First-principles data

Crystal, Space group, System, Method, Remark, Surface energy [J m-2], measured
WN, P63mc, "(10-10) surface, 10.0 Å film", PET-OMat-S (machine-learned potential), -, 0.9, -
NiCu2 (010), #71, 10.6 Å thick, vdW-DF-cx, doubtful: it includes the strain energy of another functional's geometry, 2.6, -
WPt (001), #51, 15.0 Å thick, SevenNet-l3i5 (machine-learned potential), -, 1.5, -
PtCu2 (100), #12, 11.9 Å thick, PET-MAD-S 1.6 (machine-learned potential), -, 2.0, -
beta-potassium bismuth sulfide (10-10), -, 4.8 Å thick, PET-OMat-S (machine-learned potential), -, 0.3, -
zinc-blende gallium nitride (110), -, 11.3 Å thick, PET-OMAD-S (machine-learned potential), -, 1.9, -
AgGaO2 (silver gallium oxide), #156, "(11-20)-oriented surface, 4.7 Å thick", DFT (PBE), doubtful: it includes the strain energy of another functional's geometry, 0.2, -
CuAuSn (001), #139, 13.0 Å thick, DFT-LDA, doubtful: it includes the strain energy of another functional's geometry, 0.9, -
WC-type molybdenum phosphide (11-20), -, 8.0 Å thick, PET-OMAD-S (machine-learned potential), -, 2.6, -
face-centered cubic gold (111), -, 11.8 Å thick, DFT (PBE), -, 0.7, Au (Fm-3m): mean surface energy = 1.39 J/m² (at the melting point)
Zr2Ni2In, P4/mbm, "(100) surface, 7.2 Å film", DFT (PBE), -, 1.8, -
LiAlF4, P-43m, "(110) surface, 11.7 Å film", AM05, doubtful: it includes the strain energy of another functional's geometry, 0.2, -